Computed values

* CaF2 [Fm-3m, no. 225], H_i–O_F, charge 0, atom: Ca with 7 F at 2.32 to 2.43 Å, 1 H at 2.33 Å and 1 O at 2.40 Å, 2.3 Å from the defect: HSE06 ΔSCF on r2SCAN geometries (remark: such values missed their lab check, which had only other elements) EB(Ca 2p) − EB(Ca 2p, perfect crystal) -0.21 eV